1. AlZnBO$_{4}$ (I$\bar{4}$), at 4 gigapascals: HSE06 hybrid DFT cell volume per atom 10 Å³/atom